PBEsol run on Mn3WO6 [R3, no. 146], neutral vacancy on the Mn sublattice (V_{Mn}) (site 2 of 3), 40-atom simulation cell finished: total magnetic moment per cell = 17 μB, largest single-site spin moment (m_max) = 4.038 μB
r2SCAN+rVV10 run on Ta3Zn2N [P4132], (001) surface, 3.5 Å film (remark: doubtful: the k-mesh, or the interpolation on it, may be too coarse) finished: work function Φ = 4.05 eV
PBEsol run on Hf4Cr3C2N5 [R3m, no. 160], Zr incorporated on the Hf sublattice (Zr_{Hf}) (site 3 of 4), x_Zr = 8.33% finished: DOS near E_F (about ±0.4 eV) = 0.404 states/eV per atom, DOS spin polarization near E_F = 23.51 %, total magnetic moment per cell = 16.65 μB, largest single-site spin moment (m_max) = 1.897 μB
mBEEF run on Mg3Zn3S4Se2 [Cm, no. 8], neutral Mg-on-Se antisite (Mg_{Se}) (next to 1 Mg and 3 Zn), 36-atom simulation cell finished: calculated largest energy gap near the Fermi level = 1.426 eV, calculated occupied-unoccupied gap = 1.426 eV
rVV10 run on Bi3SbP4S4 [P1, no. 1] finished: bulk modulus K = 22 GPa
r2SCAN run on GdPdTl [P-62m, no. 189], (10-10)-oriented surface, film thickness 13.3 Å finished: DOS near E_F (about ±0.2 eV) = 0.644 states/eV per atom, DOS spin polarization near E_F = 2.57 %, largest single-site spin moment (m_max) = 7.223 μB
TM run on Fe3Co4Ni5 [P2/m, no. 10], Pt incorporated on the Ni sublattice (Pt_{Ni}) (site 1 of 3), 1-in-10 replacement finished: DOS near E_F (about ±0.4 eV) = 0.744 states/eV per atom, DOS spin polarization near E_F = -52.80 %, total magnetic moment per cell = 35.89 μB, largest single-site spin moment (m_max) = 2.829 μB
PET-MAD-S 1.6 (machine-learned potential) run on Sn3Si5C4Ge4 [Cm, no. 8] finished: E_f = 0.30 eV atom⁻¹
r2SCAN run on La2IrAu3Al4 [C222, no. 21] finished: DOS near E_F (about ±0.4 eV) = 0.530 states/eV per atom
r2SCAN+D3(BJ) run on Mo2S3Te [C2/m, no. 12], freestanding sheet, 3 layers thick (remark: doubtful) finished: E_vac − E_CBM = 3.77 eV
PBEsol run on TaMoN [P4/nmm, no. 129] finished: DOS near E_F (about ±0.4 eV) = 0.286 states/eV per atom
r2SCAN+rVV10 run on Ga2SSe2 [Cc], neutral Se vacancy (site 1 of 2), 30-atom cell finished: calculated largest energy gap near the Fermi level = 1.760 eV, calculated occupied-unoccupied gap = 1.760 eV
vdW-DF2 run on Nb3Mo13 [Pm-3m, no. 221] finished: DOS near E_F (about ±0.4 eV) = 0.546 states/eV per atom
r2SCAN run on La4Ge2As [I-42d, no. 122], Al incorporated on the Ge sublattice (Al_{Ge}), 1-in-8 replacement finished: substitution energy = 1.73 eV
LDA run on VNiGe [P21/m, no. 11], (1 0 0)-oriented surface, film thickness 10.9 Å finished: DOS near E_F (about ±0.2 eV) = 0.787 states/eV per atom
PBEsol run on rock-salt ZrN, (1 1 0)-oriented surface, film thickness 9.7 Å finished: E_surf = 2.84 J m-2
r2SCAN run on Fe2Rh6B [Fm-3m], (111) surface, 4.5 Å film finished: DOS near E_F (about ±0.2 eV) = 0.946 states/eV per atom, DOS spin polarization near E_F = -28.45 %, largest single-site spin moment (m_max) = 3.526 μB
r2SCAN+rVV10 run on MnFeBr4 [R-3m], neutral Fe vacancy, 24-atom cell, from the pure elements (remark: doubtful: the run may have ended in a false, metastable or unconverged electronic or spin state) finished: defect formation energy = 0.68 eV
HSE06 run on Pd8AgGa2 [C2/m], (110) surface, 11.4 Å film finished: work function Φ = 4.55 eV
PET-OMAD-S (machine-learned potential) run on ScAgZrSe4 [Imma, no. 74], N incorporated on the Se sublattice (N_{Se}) (next to 1 Ag, 2 Sc and 1 Zr), 1-in-32 replacement finished: substitution energy = 0.84 eV
r2SCAN run on Y5Ir4In [P4/mmm], neutral Ir vacancy (13-fold site), 40-atom cell finished: DOS near E_F (about ±0.4 eV) = 0.476 states/eV per atom
HSE12s run on Y8Ge5Te [I-4, no. 82], Sb incorporated on the Ge sublattice (Sb_{Ge}) (site 1 of 2), 1-in-10 replacement finished: DOS near E_F (about ±0.4 eV) = 0.673 states/eV per atom
r2SCAN run on Ca2MgPd4Sb3 [P-4m2, no. 115], neutral Mg-on-Pd antisite (Mg_{Pd}) (site 2 of 3), 30-atom simulation cell finished: DOS near E_F (about ±0.4 eV) = 0.375 states/eV per atom
LDA run on PbMnBr4 [P2/m, no. 10], freestanding sheet, layer number N = 1 finished: largest single-site spin moment (m_max) = 4.342 μB
PBEsol run on CoNiAs [Pnma, no. 62], (0 1 0)-oriented surface, film thickness 7.0 Å finished: DOS near E_F (about ±0.2 eV) = 0.762 states/eV per atom
HSE06 run on SrAgCrTe3 [P21/m, no. 11], (0 1 0)-oriented surface, film thickness 8.4 Å finished: largest single-site spin moment (m_max) = 3.568 μB
r2SCAN run on MgB4 [Pnma], Pd substituting for Mg, 1 in 8 finished: lattice parameter a = 5.440 Å, cell parameter along the b axis = 4.381 Å, c = 7.472 Å, mean dopant–neighbour distance over the 5 closest atoms = 2.383 Å, change in average atomic volume = 0.260 %
HSE06 run on YPtZnAl2 [I4mm, no. 107], (1 0 0)-oriented surface, film thickness 8.2 Å (remark: doubtful: it includes the strain energy of another functional's geometry) finished: E_surf = 1.41 J m-2
HSE06 run on Ba5Ga2Bi5 [C2/m, no. 12] finished: DOS near E_F (about ±0.4 eV) = 0.331 states/eV per atom
HSE06 run on Nb5WC2N4 [Imm2, no. 44], Ti incorporated on the Nb sublattice (Ti_{Nb}) (site 1 of 3), 1-in-10 replacement finished: substitution energy = -0.05 eV
SevenNet-l3i5 (machine-learned potential) run on AcZnPO [P4/nmm, no. 129] finished: cell volume per atom = 18.4 Å^3/atom
PBEsol run on Co5GeSi4 [P4/m], (110) surface, 4.5 Å film finished: E_surf = 2.31 J m-2